Task: estimate the DD-r²SCAN result for a H–H defect pair (H_i–H_i) in monoclinic HfO2 (P21/c, monoclinic) (spin state with total moment 0 μB for defect charge 0 and 1 μB for defect charge -1) (remark: one charge is never the lowest (negative U); such values missed their lab check).
Answer: vertical photoionization energy (electron release from charge -1) 2.20 eV

Q: What does r²SCAN give for Nb on Si's site in β-Si3N4 (P63/m) (net spin 1 μB at charge -2 and 0 μB at charge -3) (remark: one charge is never the lowest (negative U); one charge would lose its carrier to a band; such energies were too low in their lab check)?
A: The vertical photoionization energy (electron release from charge -3) is 1.78 eV and the vertical emission energy if radiative (hole capture at charge -3) is 3.21 eV.

Task: estimate the DD-r²SCAN result for an interstitial Na atom (Na_i) in quartz (SiO2) (P3221, trigonal) (total spin moment of 1 μB in the 0 charge state and 0 μB in the -1 charge state, with a metastable structure in the -1 charge state) (remark: one charge is never the lowest (negative U); such values missed their lab check).
Answer: vertical photoionization energy (electron release from charge -1) 5.68 eV and vertical emission energy if radiative (hole capture at charge -1) 4.90 eV

Task: estimate the DD-r²SCAN result for a P–vacancy defect pair (P_C–V_Si) in 4H-SiC (P63mc, hexagonal) (Si_h–C_k site pair, total magnetization 1 μ_B (q = 0) and 0 μ_B (q = -1)) (remark: the same atoms are lower as another defect; the spin is unsure; it has rearranged away from the named sites; such values missed their lab check).
Answer: vertical photoionization energy (electron release from charge -1) 2.11 eV and vertical emission energy if radiative (hole capture at charge -1) 1.39 eV

Q: What does HSE06 give for an interstitial Ru atom (Ru_i) in Ga1 N1 (spin state with total moment 0 μB for defect charge +2 and 1 μB for defect charge +1) (remark: one charge is never the lowest (negative U); such energies were too low in their lab check)?
A: The vertical photoionization energy (electron release from charge +1) is 1.55 eV and the vertical emission energy if radiative (hole capture at charge +1) is 1.66 eV.

Q: What does r²SCAN give for an interstitial Cr atom (Cr_i) in Si (spin state with total moment 5 μB for defect charge +1 and 4 μB for defect charge 0) (remark: such energies were too low in their lab check)?
A: The vertical photoionization energy (electron release from charge 0) is 0.08 eV, the vertical emission energy if radiative (hole capture at charge 0) is 0.70 eV and the vertical photoionization energy (hole release from charge +1) is 0.75 eV.

Q: What does HISS give for Os on Al's site in α-Al2O3 (R-3c) (net spin 1 μB at charge -2 and 0 μB at charge -3) (remark: one charge is never the lowest (negative U); a lower electronic state was found; such values missed their lab check)?
A: The vertical photoionization energy (electron release from charge -3) is 4.44 eV and the vertical emission energy if radiative (hole capture at charge -3) is 5.00 eV.

Q: What does HISS give for Ga on Si's site next to a vacancy of Si in zinc-blende SiGe (F-43m) (an ordered alloy, net spin 1 μB at charge -2 and 0 μB at charge -3) (remark: the same atoms are lower as another defect; the pair isn't bound at some charges; such values missed their lab check)?
A: The vertical photoionization energy (electron release from charge -3) is 0.23 eV and the vertical emission energy if radiative (hole capture at charge -3) is 1.12 eV.

Task: estimate the HISS result for Rh on Zr's site in monoclinic ZrO2 (P21/c) (net spin 1 μB at charge -4 and 0 μB at charge -5, in a metastable form at charge -4) (remark: one charge is never the lowest (negative U); it has rearranged away from the named sites; a lower electronic state was found; such values missed their lab check).
Answer: vertical photoionization energy (electron release from charge -5) 1.92 eV

Q: What does DD-r²SCAN give for Pt incorporated on the Hf sublattice (Pt_Hf) in ordered Hf0.5Zr0.5O2 (Pc, monoclinic) (total spin moment of 0 μB in the -2 charge state and 1 μB in the -3 charge state, with a metastable structure in the -3 charge state) (remark: one charge is never the lowest (negative U); such values missed their lab check)?
A: The vertical photoionization energy (electron release from charge -3) is 2.77 eV.

Task: estimate the r²SCAN result for a La-site vacancy (V_La) in hexagonal La2O3 (total spin moment of 1 μB in the 0 charge state and 0 μB in the -1 charge state, with a metastable structure in the 0 charge state) (remark: the same atoms are lower as another defect; the host also self-traps holes; such energies were too low in their lab check).
Answer: vertical photoionization energy (hole release from charge 0) 0.54 eV

Q: What does DD-r²SCAN give for N incorporated on the O sublattice (N_O) in Ga1 In1 O4 Zn1 (P2/m, monoclinic) (ordered-cation model, O site with local environment Ga×2, Zn×2, mean 2.03 Å, N↑ − N↓ equivalent to 1 μB at q = 0 and 0 μB at q = -1) (remark: such values missed their lab check)?
A: The vertical photoionization energy (electron release from charge -1) is 2.40 eV and the vertical emission energy if radiative (hole capture at charge -1) is 1.68 eV.

Task: estimate the HSE06 result for a N-site vacancy (V_N) in N2 O1 Si2 (Cmc21, orthorhombic) (spin state with total moment 0 μB for defect charge -1 and 1 μB for defect charge -2) (remark: such energies were too low in their lab check).
Answer: vertical photoionization energy (electron release from charge -2) 1.44 eV and vertical emission energy if radiative (hole capture at charge -2) 5.15 eV

Task: estimate the DD-r²SCAN result for an interstitial C atom (C_i) in β-Ga2O3 (C2/m, monoclinic) (spin state with total moment 1 μB for defect charge -1 and 0 μB for defect charge -2) (remark: such values missed their lab check).
Answer: vertical photoionization energy (electron release from charge -2) 2.26 eV